Compound & Case & Functional & Remark & Solute binding energy at the most stable site relative to a substitutional site in bulk Mo, negative if bound [eV] \\
\hline
Na segregated at the Σ9 (114)[1$\bar{1}$0] symmetric tilt grain boundary in bcc Mo & A = 0.84 nm² per solute & r2SCAN & this method missed its lab check & -1.75 \\